First-principles data

tetragonal Li2TlI3 (#115) | DFT-LDA | mh* (harmonic average over directions) 0.731 m_e
SrCa2In4O9 (R32) | r²SCAN (remark: doubtful) | mh* (harmonic average over directions) 1.903 m_e
triclinic BaGe7As6P6 (#2) | GGA-PBEsol (remark: doubtful) | mh* (harmonic average over directions) 0.389 m_e
Cs2KMoBr6 (Fm-3m) | GGA-PBEsol | mh* (harmonic average over directions) 2.412 m_e | largest single-site spin moment (m_max) 2.037 Bohr magnetons